zinc-blende ZnSe (space group F-43m)
functional: DFT (PBE)
calculated lowest direct band-gap energy E_dir: 1.164 eV
measured: band gap 2.7 eV (zincblende, 298 K)

α-Mg, -3% biaxial strain in the (0001) plane
functional: DFT (PBEsol)
remark: doubtful
energy difference ΔE with respect to the unstrained lattice: 6.316 meV atom⁻¹